| compound | symmetry | system | functional | defect formation energy [eV] |
|---|---|---|---|---|
| TiMoN2 | P3m1, #156 | neutral vacancy on the N sublattice (VN) (site 1 of 4), relative to the pure elements, supercell of 32 atoms | PET-OMat-S (machine-learned potential) | 3.41 |
| lithium magnesium nitride | Pnma, #62 | neutral Li antisite on the Mg site (LiMg), relative to the pure elements, supercell of 24 atoms | MACE-MPA-0 (machine-learned potential) | 1.11 |